Computed values

Compound	Method	Energy from the start [eV]
Si(001) + 1 Ge + 3 O − 1 Si (structure 127378)	PBEsol	-4.85